Calculated properties

## the reaction Mo(CH3)F4* → MoF4* + CH3* on Mo(110)
r2SCAN+rVV10//rev-vdW-DF2 results
remark: this method puts whole depositions too far uphill
energy change of the surface reaction, each species adsorbed on its own: -0.96 eV